1. CdHg$_2$Zn$_3$Se$_6$ (cadmium mercury zinc selenide) [Cm]: PBE+D3(BJ) (remark: doubtful: it includes the strain energy of another functional's geometry) formation energy -0.46 eV per atom
2. intermetallic Ti$_2$NiCu [P4/nmm]: PET-OMat-S (machine-learned potential) volume 13.9 Å³ per atom
3. Li$_4$BaNaSi$_2$ (lithium barium sodium silicide) [Pmm2], superlattice period 1 + 1: PET-MAD-S 1.6 (machine-learned potential) formation energy -0.21 eV per atom
4. SnGe$_3$Te$_2$Se$_2$ [Pm]: LDA (remark: doubtful: it includes the strain energy of another functional's geometry) formation energy -0.12 eV per atom
5. fcc Ir [Fm-3m]: PBE density of states within about 0.4 eV of the Fermi level 0.935 states/eV per atom
6. GaAlSbAs [Pc], superlattice period 2 + 2: LAK (remark: doubtful) hole mass (harmonic mean over directions) 0.315 m_e
7. WAl5 [P6322]: PBE (remark: doubtful: it includes the strain energy of another functional's geometry) formation energy -0.16 eV per atom
8. Sb$_2$Se$_2$Te, freestanding sheet: SCAN calculated band gap 0.92 eV
9. ordered In$_{0.5}$Ga$_{0.5}$Te, freestanding sheet, parallel-stacked bilayer, Te on top of Ga: PBE+D3(BJ) (remark: doubtful) electron affinity 4.04 eV
10. Pb$_4$GeCSn$_2$ [P3m1], superlattice period 1 + 1: PET-OMAD-S (machine-learned potential) shear modulus (Hill average) 7.91 GPa, Young's modulus (Hill average) 22.22 GPa, elastic constant C11 45.51 GPa, elastic constant C12 35.39 GPa, elastic constant C13 30.42 GPa, elastic constant C33 64.09 GPa
11. AlInGa4P6 [P3m1, #156], m/n superlattice, m = 1, n = 1: PBEsol density 3.997 g/cm³, mean distance to the nearest neighbour 2.367 Å, lattice constant a 3.898 Å, lattice constant c 19.15 Å, mean distance from In to its 4 nearest neighbours 2.483 Å, mean distance from Al to its 4 nearest neighbours 2.375 Å
12. Bi$_2$SeTe$_2$, freestanding sheet, bilayer, 180° twist, Te on top of Te: PBE+D3(BJ) binding energy of the two layers 0.229 J/m²